1. normal As–As bond in the vicinity of the In$_{0.5}$Ga$_{0.5}$As(001)/Al$_{2}$O$_{3}$ interface (In$_{0.5}$Ga$_{0.5}$As with As termination), 1.2 Å inside In$_{0.5}$Ga$_{0.5}$As from interface 2, where its bottom As-terminated (001) surface meets Al$_{2}$O$_{3}$: r²SCAN (remark: one site in one model; shallow levels aren't counted; a lower state of another sort isn't counted) stable charge from the valence band maximum to the conduction band minimum of In$_{0.5}$Ga$_{0.5}$As 0.00 e